First-principles data

## C16H12N2O3 (space group P-1)
r2SCAN+rVV10 results
cell volume per atom: 9 A^3/atom

## KSnF5 (space group C2/c)
r2SCAN results
electric field gradient (EFG) V_zz at potassium nuclei: -1.01 ×10²¹ V/m²
asymmetry parameter of the electric field gradient at K: 0.94
modulus of the potassium nuclear quadrupole coupling e²Qq/h: 1.47 MHz
highest ν_NQR(K): 0.835 MHz
electric field gradient (EFG) V_zz at tin nuclei: 21.4 ×10²¹ V/m²
asymmetry parameter of the electric field gradient at Sn: 0.24

## CrGePO (space group P4/nmm)
r2SCAN results
cell volume per atom: 17 A^3/atom

## La2Ir4InSb3 (space group P-4m2)
r2SCAN results
average interband dielectric loss factor ε″ over the 800–2500 nm band: 24

## KFeTiS3 (space group Cmcm)
r2SCAN results
conduction-band effective mass along a: 0.66 m0
effective mass of electrons along the crystallographic c axis: 3.0 m0
effective mass of electrons along the crystallographic b axis: 12 m0

## Y2ScMg (space group P4/mmm)
r2SCAN results
elastic modulus c11: 72.2 GPa
elastic modulus c12: 24.0 GPa
elastic modulus c13: 38.7 GPa
elastic modulus c33: 46.5 GPa
elastic modulus c44: 45.2 GPa
elastic modulus c66: 32.3 GPa

## Hf3Fe2Co7 (space group R-3m)
r2SCAN results
Hf spin moment magnitude (with SOC): 0.36 μB
Fe spin moment magnitude (with SOC): 2.71 μB
net spin moment μ_S from a spin-orbit calculation: 12.98 μB per formula unit

## double perovskite NaLaMgWO6 (space group C2/m)
r2SCAN results
CBM effective mass: 1.70 m0